Simulation summary

We ran HISS on H_i in a-In-Ga-Sn-O (In:Ga:Sn = 4:1:1) (sample #5 (155 atoms), Fermi level at the CBM, relative to ½H2) (remark: a learned potential made the glass; not checked against measurements) and found that its formation energy at the most stable site (charge +1) is -1.28 eV and its formation energy at the most stable site (charge -1, counting only the hydride at -1) is 0.67 eV.
We ran HSE06 (relaxed in HSE06) on H_i in a-In-Hf-Zn-O (In:Hf:Zn = 3:1:2) (sample #6 (145 atoms), Fermi level at the CBM, relative to ½H2) (remark: a learned potential made the glass; not checked against measurements; includes a lasting rearrangement of the glass) and found that its formation energy at the most stable site (charge -1, as a hydroxyl beside two trapped electrons) is -0.88 eV.